Calculated properties

CdSiN2 in Pna21, interstitial Ag | a hydrogen-like model (on r2SCAN's band mass) (remark: a hydrogen-like estimate) | defect donor level below the conduction band edge 0.04 eV
Hf<sub>2</sub>PtN in Cmcm, (001) face | r²SCAN | surface energy 1.92 J/m^2
TlBiGe<sub>2</sub>O<sub>6</sub> in P-1 | r²SCAN | formation energy from the elements -1.52 eV per atom
Sc<sub>4</sub>Hg<sub>2</sub>C<sub>3</sub> in P-3m1, (0001) face | r²SCAN | surface energy 0.46 J/m^2
YCu<sub>2</sub>O<sub>4</sub> in C2/c | r2SCAN+U+rVV10 | site magnetic moment (max.) 0.64 μB | J<sub>s</sub> 0.00 T | ferromagnetic stabilization energy relative to the lowest competing magnetic order -2 meV per magnetic atom
Ti<sub>2</sub>Nb<sub>2</sub>N<sub>3</sub> in Pmma, (100) face | r²SCAN | surface energy 1.66 J/m^2
bismuth orthosilicate in I-43d | DD-RSH-CAM with spin-orbit coupling | theoretical difference between the lowest direct and fundamental band gaps (E<sub>dir</sub> − E<sub>g</sub>) in DD-RSH-CAM 0.07 eV
RbKLi<sub>2</sub>Mn<sub>4</sub>As<sub>4</sub> in Pmma | r²SCAN | formation energy from the elements -0.69 eV per atom
TaW<sub>3</sub>Ir<sub>4</sub> in Pmm2, slab: large | r²SCAN (remark: −1.33 eV on another face) | E<sub>ads</sub> of NH<sub>3</sub> (r2SCAN) -1.00 eV
Li<sub>6</sub>PuZr<sub>2</sub>N<sub>6</sub> in P-31m | r²SCAN | bulk modulus B 135 GPa
MgBe<sub>4</sub>Se<sub>2</sub>S<sub>3</sub> in C2 | a search for surface states (r2SCAN+rVV10) (remark: may differ on a face or cut of like energy) | surface band gap (semilocal DFT) 3.18 eV
Ga<sub>2</sub>GeTe in I-42d | HSE06+D3 | theoretical energy band gap 1.27 eV
RuAsP<sub>3</sub> in P1 | r2SCAN+rVV10 | mean atomic volume 16.3 Å³ per atom
barium bismuthate in Pnnm | r²SCAN | formation energy from the elements -1.92 eV per atom
Sr2Th3Hf5N10 in C2/m | PBEsol | mean atomic volume 13.8 Å³ per atom
Cu<sub>2</sub>MgGeSe<sub>4</sub> in I-42m | r2SCAN+rVV10 | ρ<sub>calc</sub> 5.02 g/cc | ΔE vs. competing phases 24 meV atom⁻¹ | cohesion energy 3.68 eV per atom
AcPaC2 in R-3m | r2SCAN+rVV10 | magnetic moment 0.00 μ_B/atom
ordered Mg<sub>0.75</sub>Zn<sub>0.25</sub>Se in P-43m, (110) face | r²SCAN | surface energy 0.51 J/m^2
LiMgScTe<sub>3</sub> in P6<sub>3</sub>22 | r2SCAN+rVV10 | mean atomic volume 25.4 Å³ per atom
KTiON in Pbca | r²SCAN | bulk modulus B 59 GPa
HoRu2B2 in Fddd, #70 | r²SCAN | ρ<sub>calc</sub> 9.13 g/cc | ΔE vs. competing phases -31 meV atom⁻¹ | D(E<sub>F</sub>) 0.25 per eV per atom
MnVO3 in P-1 | r2SCAN+U | η<sub>OER</sub> 0.62 V | ΔG_O* − ΔG_OH* 1.85 eV | ΔG_OH* 0.59 eV
CH<sub>3</sub>NH<sub>3</sub>TlGe<sub>2</sub>Cl<sub>5</sub>F in P1 | r2SCAN+rVV10 | ρ<sub>calc</sub> 3.24 g/cc | ΔE vs. competing phases 43 meV atom⁻¹ | cohesion energy 3.47 eV per atom
NaSr<sub>3</sub>CdAsS<sub>3</sub> in R3m | r²SCAN | magnetic moment 0.00 μ_B/atom